With r2SCAN+rVV10, we obtain for the reaction [C4H10O3Si]H* + RuO4 → [C4H10O3Si]ORuO2(OH)* at a full inhibitor layer of butyltrihydroxysilane (bound by Si(nBu)(OH)3 → SiC4H11O3* + H*; 2.8 per nm²) on SiOCH model surface of methylated a-SiO₂ (2.8 Si-CH₃/nm², 1.4 OH/nm²) (1.45 nm² surface unit cell) (remark: an unconfirmed saddle; one patch of a glass that a learned potential made; the slab may have a lower form) a H–O distance of the forming or breaking bond in the activated complex of 1.16 Å, a C–O distance of the forming or breaking bond in the activated complex of 2.51 Å and a C–H distance of the forming or breaking bond in the activated complex of 1.43 Å.
With r2SCAN+rVV10, we obtain for the reaction Ru(EtCp)2 → C14H17Ru* + H* (by C-H scission, and then H2O leaves to the gas; Ru(EtCp)2 = bis(ethylcyclopentadienyl)ruthenium) at a full inhibitor layer of acetic acid (bound by AcOH + OH* → C2H3O2* + H2O; 5.6 per nm²), less one molecule per cell, on Cu₂O(100) with 5.6 bridging OH/nm² (model of native copper oxide) (1.43 nm² surface unit cell) a H–O distance of the forming or breaking bond in the activated complex of 1.29 Å, a C–Cu distance of the forming or breaking bond in the activated complex of 1.99 Å, a C–H distance of the forming or breaking bond in the activated complex of 1.39 Å and an O–Cu distance of the forming or breaking bond in the activated complex of 2.37 Å.